{"formula": "alpha-aluminum oxide", "sg": "R-3c, No. 167", "case": "Cl–Ge complex (Cl(O)–Ge(Al)), charge +1, spin 1/2, about C1 symmetry, nucleus: Ge with 5 O at 1.83 to 2.21 Å and 1 Cl at 2.38 Å, part of the defect and with the most spin", "xc": "HSE06", "remark": "this charge is never the stable one", "quadrupole coupling eQVzz/h of ⁷³Ge [MHz]": 36.7, "field-gradient asymmetry η": 0.83, "net spin on the atom (in its Voronoi cell) [electrons]": 0.388, "net s spin on the atom (in its PAW sphere) [electrons]": 0.398, "net p spin on the atom (in its PAW sphere) [electrons]": 0.011, "net d spin on the atom (in its PAW sphere) [electrons]": 0.001}
{"formula": "hexagonal gallium(III) nitride", "case": "Cd–Ge complex (Cd(Ga)–Ge(Ga)), charge +1, spin 1/2, about C1 symmetry, nucleus: Ge with 4 N at 1.83 to 1.89 Å, part of the defect, 3.92 Å from the atom with the most spin", "xc": "PBEsol on HSE06 geometries", "quadrupole coupling eQVzz/h of ⁷³Ge [MHz]": 14.2, "net spin on the atom (in its Voronoi cell) [electrons]": 0.000}
{"formula": "wurtzite aluminum nitride", "case": "Ge–H complex (Ge(Al)–H(i)), charge -1, spin 1/2, about Cs symmetry, nucleus: Ge with 1 H at 1.66 Å and 3 N at 2.01 to 2.10 Å, part of the defect and with the most spin", "xc": "DD-PBE0 on HSE06 geometries", "remark": "this charge is never the stable one", "quadrupole coupling eQVzz/h of ⁷³Ge [MHz]": 29.8, "net spin on the atom (in its Voronoi cell) [electrons]": 0.297}
{"formula": "rutile germania", "sg": "P42/mnm, No. 136", "case": "Ir dopant on a Ge site (Ir(Ge)), charge 0, spin 1/2, about D2h symmetry, nucleus: Ge with 6 O at 1.86 to 1.92 Å, 2.92 Å from the atom with the most spin, mean of 2 alike", "xc": "r2SCAN on HSE06 geometries", "quadrupole coupling eQVzz/h of ⁷³Ge [MHz]": -21.5, "net spin on the atom (in its Voronoi cell) [electrons]": -0.001}